r²SCAN gives LiPt2 in P6_3/mmc a bulk elastic modulus of 146 GPa.

r²SCAN predicts that Y2Co3Ni in R-3m has an E_f of -0.18 eV atom⁻¹.

r²SCAN gives Li3Mn(CN2)N in P4/nmm a net spin moment of 0.00 Bohr magnetons per atom.

r²SCAN+U gives Mn2MoO6W in P1 a largest atom-resolved magnetic moment of 4.10 μB, a magnetization of 0.59 T and a lowest energy among non-FM spin configurations, referenced to FM of -70.5 meV per magnetic atom.

HSE06 under pressure (with r²SCAN+rVV10's cells and pressures) predicts that Rb2LiRhBr6 in Fm-3m has a HSE06 band gap volume deformation potential of 0.48 eV and a change in the lowest direct HSE06 energy gap per unit volumetric strain of 0.40 eV.

r²SCAN+rVV10 predicts that KGe2Te2 in P-3m1 has a density of 4.46 g/cm3, a signed distance to the hull of all other phases (positive above) of 239 meV atom⁻¹, a cohesive energy of 3.03 eV atom⁻¹ and a density of states at the Fermi energy of 0.51 per eV per atom.

PBE predicts that Be5Ge3N10Si2 in Cm has a density of 4.21 g/cm3 and a cohesive energy of 5.39 eV atom⁻¹.

r²SCANh gives scheelite-type AsLuO4 a computed energy band gap of 5.73 eV.

r²SCAN predicts that CdTiGeO5 in C2/c has a cell volume per atom of 11.9 Å³ per atom.

PBE+U gives AlLiO6V4 in C2/m an E_f of -2.35 eV atom⁻¹.

HSE06 gives Cl4MnRb2 in I4/mmm a computed direct band gap of 5.60 eV.

r²SCAN predicts that Cl6CuLiRb2 in Fm-3m has an E_f of -1.55 eV atom⁻¹.

an optimally tuned hybrid (PBE-based) predicts that Cd2HfO6Ti in R3 has an optimally tuned short-range exact-exchange fraction of 22.7 % and a quadratic spread of the Wannier function used to tune the functional of 1.52 Å².

PBE predicts that LiScSi2O6 in C2/c has an E_f of -2.91 eV atom⁻¹.

RPBE gives CuPdPtS3 in Imm2 (compare: mixture) an electronic band gap from the Hammer–Hansen–Nørskov (RPBE) functional of 0.00 eV.

HSEsol gives BaLiSb in P4/nmm a computed energy band gap of 0.63 eV.